{"formula": "orthorhombic Hf2Si3Zr4", "sg": "Amm2, No. 38", "xc": "DFT-PBEsol", "density of states within about 0.4 eV of the Fermi level [states/eV per atom]": 0.710, "shear modulus (Hill average) [GPa]": 80.23, "Young's modulus (Hill average) [GPa]": 201.8, "highest zone-centre vibration of the computed cell [cm⁻¹]": 413.5, "energy of mixing from Hf2Si and Zr2Si in the P-62m structure [meV/atom]": -24.29, "Poisson's ratio (Hill average)": 0.257}
{"formula": "cubic Mg6O8Ti", "sg": "Fm-3m, No. 225", "case": "magnesium-site antimony, 1 out of 24", "xc": "DFT (LDA)", "remark": "doubtful: it includes the strain energy of another functional's geometry", "substitution energy [eV]": 7.15}
{"formula": "orthorhombic MoS8TiW2", "sg": "Pmm2, No. 25", "case": "neutral vacancy on the sulfur sublattice (next to 1 Mo and 2 W), relative to the pure elements, supercell of 24 atoms", "xc": "r2SCAN+D3(BJ)", "formation energy [eV]": 3.70}
{"formula": "orthorhombic As2In3P", "sg": "Imm2, No. 44", "case": "(100) face, 6.4 Å slab", "xc": "WC", "ionization energy [eV]": 5.00}